When B substituting for O in α-quartz germanium dioxide is calculated with DFT-r2SCAN, the nearest-neighbour B–O distance, charge state +3 is 1.33 Å, the off-centre displacement of the B atom at charge +3 is 2.87 Å, the nearest-neighbour B–O distance, charge state +1 is 1.34 Å, the off-centre displacement of the B atom at charge +1 is 2.54 Å, the nearest-neighbour B–O distance, charge state -1 is 1.30 Å and the off-centre displacement of the B atom at charge -1 is 0.24 Å.

We ran DFT-r2SCAN on B substituting for O in HfZrO4 (HZO) (Cmmm) (site 4j, neighbors 2 × Hf + 1 × Zr, mean distance 2.10 Å) and found that its nearest-neighbour B–O distance, charge state +5 is 1.38 Å, its off-centre displacement of the B atom at charge +5 is 2.37 Å, its nearest-neighbour B–Zr distance, charge state -3 is 2.13 Å and its off-centre displacement of the B atom at charge -3 is 0.71 Å.

When B substituting for Ti in rhombohedral barium titanate is calculated with DFT-HSE06 (remark: this charge state isn't settled), the nearest-neighbour B–O distance, charge state +3 is 1.42 Å, the off-centre displacement of the B atom at charge +3 is 0.83 Å, the nearest-neighbour B–O distance, charge state +2 is 1.42 Å, the off-centre displacement of the B atom at charge +2 is 0.75 Å, the nearest-neighbour B–O distance, charge state -1 is 1.39 Å and the off-centre displacement of the B atom at charge -1 is 1.02 Å.